PBE+U run on MgCo2V2O8 in C2/m finished: volume = 11.4 Å³ per atom
r2SCAN+D3(BJ) run on Na2AgAl3O6 in C2/m, no. 12, C2/m-type order, 67% pairs of dissimilar atoms finished: volume = 9.7 Å³ per atom